Computed values

We ran DFT (LDA) on H4AsF in P63mc (remark: doubtful) and found that its hole mass (harmonic mean over directions) is 2.304 m_e. When Mg3Ti2O7 in Cmc21 (ε_biax = +2.4% in the (001) plane) is calculated with mBJ, the hole mass (harmonic mean over directions) is 1.387 m_e. When Yb2SO in P4/mmm is calculated with DFT-PBE (remark: 4f levels left out), the hole mass (harmonic mean over directions) is 0.581 m_e. We ran DFT-r2SCAN on BaSrHfSnO6 in Pmmm (remark: doubtful) and found that its hole mass (harmonic mean over directions) is 1.197 m_e. When Cd2Mg6S7Se in Cm is calculated with DFT-PBEsol, the hole mass (harmonic mean over directions) is 0.598 m_e. We ran DFT-PBEsol on ordered ZnSe0.75Te0.25 in Cm and found that its hole mass (harmonic mean over directions) is 0.230 m_e. We ran revTPSS on alpha-Rh2O3 (biaxially strained by +1.5% in the (10-10) plane, cell otherwise fixed) and found that its hole mass (harmonic mean over directions) is 2.594 m_e. When BaSrTi2O6 in Amm2 is calculated with DFT-r2SCAN (remark: doubtful), the hole mass (harmonic mean over directions) is 1.223 m_e.